Calculated properties

Within PBEsol+D3(BJ), neutral antisite P on the In sublattice (P_In) (site 2 of 4) in In4Al3P6As in R3m (42-atom cell, from the pure elements) (remark: doubtful: it includes the strain energy of another functional's geometry) is found to have a formation energy of 2.22 eV.
Within HSEsol, the (100) face of La-Ga compound LaGa3 in C2/m (10.9 Å film) is found to have a density of states within about 0.2 eV of the Fermi level of 0.281 states/eV per atom.
The (110) surface of Cd3HgSe4 in Pmn21 (11.3 Å film) was studied in HISS, where its calculated smallest direct gap equals 2.199 eV.
the Ti-V-Nb-Cr compound TiV2Nb2Cr2 in C2/m was studied in HSE, where its volume equals 14.4 Å³/atom.
the Pd-Co-Sn compound PdCo2Sn4 in P-1 was studied in HSE, where its calculated band gap equals 0.00 eV.
A Ru-for-Pt substitution (Ru_Pt) in 1T-platinum diselenide in P-3m1 (1 in 9) was studied in optPBE-vdW, where its substitution energy equals 0.56 eV.
The (11-20) face of calcium indium germanide (CaIn2Ge2) in P-3m1 (4.4 Å film) was studied in HSE, where its ionization potential equals 4.51 eV.
A neutral Li interstitial in In2GaN3 in Cc (36-atom cell, from the pure elements) was studied in r2SCAN+rVV10, where its formation energy equals 0.81 eV.
Within AM05, the (11-20) face of Ba-Pt-In compound BaPt2In in R-3m (6.9 Å film) is found to have a density of states within about 0.2 eV of the Fermi level of 0.363 states/eV per atom.
Within N12-SX, the (11-20) face of cesium rubidium yttrium selenide (CsRbY2Se4) in P-6m2 (8.4 Å film) is found to have an electron affinity of 1.55 eV.
Within HSE, a neutral Bi vacancy in Pd6ZnBi in P4/mmm (32-atom cell, from the pure elements) (remark: doubtful: it includes the strain energy of another functional's geometry) is found to have a formation energy of 3.30 eV.
An Au-for-Ta substitution (Au_Ta) (site 1 of 2) in 6R-tantalum diselenide in R3m (1 in 8) was studied in r2SCAN+D3(BJ), where its lattice constant a equals 3.500 Å, its lattice constant c equals 37.91 Å, its mean distance from the doped site to its 6 nearest neighbours equals 2.683 Å and its change in volume per atom equals 1.929 %.